Task: estimate the rev-vdW-DF2 on r2SCAN+rVV10 geometries result for the reaction Si-C + H2 → Si-H + H-C of one molecule with one Si-C bond in hydrogenated a-SiCN containing 39 atom % H (Si36N22C28H54 supercell) (at one 1.95 Å bond picked for a low transition state, with the attacked Si bonded to 2 N and 2 C, and the leaving C to 1 H and 3 Si at angles of 85°, 108° and 122° to the bond) (remark: the same calculation in r2SCAN+rVV10 missed its lab check on reaction energies; the glass is a bond-switching model).
Answer: reaction energy (from the free gas and the empty glass, negative if favourable) -0.40 eV

Task: estimate the DFT (PBEsol) result for SrTiO3 (perovskite, 4 f.u. cell, 1 Zr in place of Ti) ((001) film clamped to the lattice of LaNiO3, space group P4, pseudocubic axes a ≤ b) (remark: the same calculation in PBEsol on the r2SCAN+rVV10 structure missed its lab check; for one orientation of the dopants).
Answer: optical permittivity along a 5.73, optical permittivity along b 5.73 and optical permittivity along c 5.27

Q: What does r2SCAN+rVV10 give for polar orthorhombic (Pca21) ZrO2 with Gd on 12.5% of the cation sites and compensating vacancies on 3.12% of the O sites ((111) film at +2% biaxial strain, one quasi-random Zr28Gd4O62 cell, single domain, axis 1 the long one and 3 along the polarization as counted from fluorite) (remark: not checked against measurements; the polar phase is strongly distorted; a more distorted form of the stress-free polar phase is lower)?
A: The elastic constant C44 is 52 GPa, the elastic constant C55 is 37 GPa and the elastic constant C66 is 71 GPa.

Task: estimate the B3LYP-D4/C-PCM with no outer waters result for [Zn(C2H4N4)(H2O)5]2+ in water (octahedral, singlet, ligand bound by 1 ring N, protonated at ring N; ligand, in any protonation state: 3-amino-1,2,4-triazole).
Answer: bond length from Zn to the ligand's ring N 2.061 Å, shortest bond length from Zn to water 2.148 Å and longest bond length from Zn to water 2.179 Å

Task: estimate the ωB97M-V//PBE0-D3(BJ) result for the gas-phase reaction Al(CH3CH(CH2)CH3)2(MeCp) → Al(MeCp) + CH3CH(CH3)CH2CH2CH(CH3)CH3 (remark: not checked against measurements).
Answer: reaction enthalpy at 298 K 32.5 kJ/mol

Task: estimate the PBE0-D3(BJ)//ωB97X-D3(BJ) result for the gas-phase ligand-exchange reaction MoCl5 + SiH(CH3)3 → MoHCl4 + SiCl(CH3)3 (remark: not checked against measurements).
Answer: reaction enthalpy at 298 K -57.3 kJ/mol

Task: estimate the ωB97M-V//ωB97X-D3(BJ) result for gaseous RuCl2(OH) (name: dichloro(hydroxo)ruthenium) (remark: not checked against measurements; a ground state's spin is unsure).
Answer: vertical ionization energy 9.73 eV, adiabatic ionization energy 9.28 eV, vertical electron affinity 2.65 eV and adiabatic electron affinity 3.10 eV

Q: What does r2SCAN+rVV10//rev-vdW-DF2 give for an adlayer of CH on Al/Sc-terminated Al3Sc(111) (1.16 nm² cell) (remark: not checked against measurements; lies above a mixture of thinner and denser layers in rev-vdW-DF2; may be too high, as it was run without spin)?
A: The mean formation energy per adsorbate (5.2 per nm², against CH4(g) and H2(g)) is 1.25 eV.

Task: estimate the r2SCAN ΔSCF result for a Zn atom (neighbours O at 1.89, 1.95 and 1.99 Å; H at 1.76 Å; nearest metal Zn at 2.77 Å; 1.76 Å from the defect) at an O vacancy holding one H (charge -1; as H on metal; the missing O was bonded to 2 In and 1 Zn; nearest metals In at 1.6 Å, In at 2.1 Å, In at 2.2 Å, Zn at 2.6 Å and Zn at 3.1 Å) in amorphous phase of In-Ga-Zn-O with 3:1:1 cation stoichiometry (remark: not checked against measurements; a learned potential made the glass; it may ionize in a larger cell; metals trap two of the electrons, and in HSE06 such forms are almost never as stable as charge +1; without the cell's charged background, about 0.2 eV higher per unit of positive charge).
Answer: core-level Zn 2p binding-energy shift (relative to its element's mean in the defect-free film) 0.86 eV

Q: What does RPBE//rev-vdW-DF2 give for the Si-terminated TiSi(210) slab with Si3H8 adsorbed (bulk axes b < c < a) (remark: the same calculation in rev-vdW-DF2 missed its lab check; an adsorbate has partly split)?
A: The adsorption energy (negative if bound) is -0.94 eV and the formation energy (against SiH4(g) and H2(g)) is -0.74 eV.

Q: What does PBEsol ΔSCF on r2SCAN geometries give for an O vacancy (V(O)) in IGZO in P2/m, monoclinic (Ga and Zn ordered in rows, charge +2, on the O site with 1 Ga at 1.94 Å and 3 In at 2.21 to 2.23 Å, atom: O with 2 Ga at 1.89 to 1.90 Å and 2 Zn at 2.06 Å, 4.1 Å from the defect) (remark: such values missed their lab check)?
A: The core-level O 1s binding-energy shift (relative to the same site in the perfect crystal) is 1.42 eV and the core-level O 1s binding-energy shift (relative to the mean over O's sites in the perfect crystal) is 1.52 eV.

Q: What does r2SCAN+rVV10 give for the reaction HfI4 → HfI3* + I* on hydroxylated monoclinic ZrO2(-111), with 4.5 bridging OH per nm² (1.33 nm² cell)?
A: The Hf-O distance at the transition state (a bond that the reaction forms) is 2.08 Å, the I-Zr distance at the transition state (a bond that the reaction forms) is 3.13 Å, the Hf-I distance at the transition state (a bond that the reaction breaks) is 4.18 Å and the lower bound on the transition state's imaginary frequency is 33 cm-1.